DFT results

HSEsol run on Zr2SSe3 (Pmn2_1), atomically thin sheet, 4 monolayers (remark: doubtful) finished: VBM depth below vacuum = 6.05 eV
r2SCAN run on CsCNSe (Pnma), (010) surface, 12.7 Å thick layer finished: VBM depth below vacuum = 5.32 eV
PBEsol run on LiGaSi2O6 clinopyroxene (C2/c), (001) surface, 5.0 Å thick layer finished: VBM depth below vacuum = 6.34 eV
LDA run on MnSe2O5 (C2/c), (001) surface, 5.1 Å thick layer finished: VBM depth below vacuum = 4.98 eV
PBEsol run on TiMo4S8Se2, atomically thin sheet (remark: doubtful) finished: VBM depth below vacuum = 5.77 eV
rVV10 run on In2SiS3 (P-1), sheet, 1 layer finished: VBM depth below vacuum = 5.23 eV
HSE06 run on Sc2TiO5 (Cmcm), (001) surface, 10.0 Å film finished: VBM depth below vacuum = 8.39 eV
MS1 run on BaSrSbI (R3m), (11-20) surface, 7.3 Å film finished: VBM depth below vacuum = 3.28 eV
HSEsol run on CdHg2SeO6 (P-1), (100) surface, 11.9 Å thick layer finished: VBM depth below vacuum = 7.98 eV
r2SCAN run on Hg3ZnSe2Te2 (R3m), (11-20) surface, 4.4 Å thick layer finished: VBM depth below vacuum = 5.51 eV
HSE06 run on KBaSb (F-43m), (110) surface, 8.6 Å thick layer finished: VBM depth below vacuum = 3.28 eV
PBEsol run on RhBiSe (P2_13), (001) surface, 12.6 Å thick layer finished: VBM depth below vacuum = 4.55 eV
HISS run on Li5CuO4 (P-1), (100) surface, 6.6 Å thick layer finished: VBM depth below vacuum = 5.93 eV
LDA run on GaAl4N5 (I4/m), (110) surface, 13.7 Å film finished: VBM depth below vacuum = 5.45 eV
r2SCAN run on BaPb2F5I (P4/nmm), (100) surface, 12.0 Å film finished: VBM depth below vacuum = 6.57 eV
HSEsol run on copper(II) tantalate (CuTa2O6) (Imm2), (100) surface, 5.7 Å thick layer finished: VBM depth below vacuum = 7.72 eV
PBEsol run on Tl3SeF (P2_1/m), (010) surface, 6.3 Å thick layer finished: VBM depth below vacuum = 4.45 eV
r²SCAN+rVV10 run on HfNAt (Pmmn), atomically thin sheet, 2 monolayers finished: VBM depth below vacuum = 5.22 eV
r2SCAN run on zinc monoselenide (ZnSe) (Pmmn), (100) surface, 8.0 Å thick layer finished: VBM depth below vacuum = 6.16 eV [observed: ZnSe (F-43m): ionisation energy = 6.82 eV (vacuum-cleaved surface)]
r2SCAN run on BaH4O2Br2 (C2/c), (001) surface, 11.4 Å film finished: VBM depth below vacuum = 6.75 eV
r2SCAN run on VPt2SSe5 (Cm), atomically thin sheet, thickness 1 layer (remark: doubtful) finished: VBM depth below vacuum = 5.60 eV
PBEsol run on SrAg2GeS4 (Pmn2_1), (010) surface, 13.0 Å thick layer finished: VBM depth below vacuum = 5.73 eV
HSE12s run on Ba2MgAsSb, (100)-oriented film, around 10 Å in thickness, indices relative to the ordered structure's axes, outermost Ba exchanged for Ca finished: VBM depth below vacuum = 4.03 eV
HSE03 run on stannous selenide (SnSe), (110)-oriented film, thickness ~8 Å, S replacing the outermost Se atoms finished: VBM depth below vacuum = 4.70 eV